{"compound": "OH-terminated α-cristobalite SiO2(101) bearing 4.9 single Si–OH groups per square nanometer", "system": "surface O atom (bonded to Si, and to Hf of the adsorbate; 0.4 Å below the adsorbate-free surface's top heavy atom) beside the adsorbed product of the step O-Hf(C5H5)(NMe2)2* + N2H4 → O-Hf(C5H5)(NMe2)(NHNH2)* + HNMe2 (earlier: HfCp(NMe2)3 binds at O-H and loses NMe2 as HNMe2), coverage 0.61 per nm²", "method": "r2SCAN+rVV10", "remark": "the product may have lower forms", "bond length O-Si [Å]": 1.60, "bond length O-Hf (to the adsorbate) [Å]": 1.97}